At the SCAN+rVV10 level, PbZn3Te4 [#160] (remark: doubtful: it includes the strain energy of another functional's geometry) shows a formation energy of -0.3 eV/atom.
At the vdW-DF2 level, Zr2V2C3N [#166] (fixed Ti2V2C3N cell) shows a density of states within about 0.2 eV of the Fermi level of 0.435 states/eV per atom.
According to rev-vdW-DF2, Mo2HfPtSe8 [P2/m] (at 2 GPa) has a volume of 21 Å³/atom.
At the HSE06 level, Ba2IrN6 [#225] shows a density of states within about 0.2 eV of the Fermi level of 1.022 states/eV per atom.
According to r2SCAN+D4, ordered In0.4Ga0.6P [#44] (-0.8% (100) biaxial strain) has a volume of 22 Å³/atom.
According to HSE06, Zn2PN3 [Cmce] has an onset of strong absorption (10 per μm) of 4.702 eV, a reflectance at 589 nm of 16.38 %, a refractive index at 589 nm of 2.360, an extinction coefficient at 589 nm of 0.000, a refractive index at 193 nm of 2.768 and an extinction coefficient at 193 nm of 0.869.
At the r2SCAN level, HgS [#160] (fixed CdS cell) shows a mean distance to the nearest neighbour of 2.544 Å and a mean distance from the Hg site to its 4 nearest neighbours of 2.545 Å.
At the r2SCAN level, stannite Cu2ZnSiTe4 (-3% (110) biaxial strain) shows a volume of 26 Å³/atom.
At the HSE06@PBE level, ordered Hf0.75Zr0.25O2 [#115] shows a calculated band gap of 6.4 eV.
At the r2SCAN+D3(BJ) level, Kr [#225] shows a volume of 46 Å³/atom.
At the LAK level, Ba4RhAg3 [#166] shows a density of states within about 0.2 eV of the Fermi level of 0.566 states/eV per atom.
According to PBEsol+D3, POI3 [Pmn21] (+1.5% uniaxial strain along [001]) (remark: doubtful: it relaxed to a cell whose proportions differ from the given one's by over 8%) has a calculated band gap of 1.5 eV.
At the DD-r2SCANH level, ordered Mg0.75Hg0.25TiN2 [#1] shows a calculated band gap of 3.0 eV.
At the WC level, Ni5Al [Pmmn] shows a magnetic moment of 0.1 μB/atom.
According to r2SCAN+rVV10, TaSn3S7Te [#156] (remark: doubtful: it includes the strain energy of another functional's geometry) has a formation energy of -0.4 eV/atom.
According to MACE-MPA-0 (machine-learned potential), MnFe8Co3Pd4 [P4mm] has a volume of 13 Å³/atom.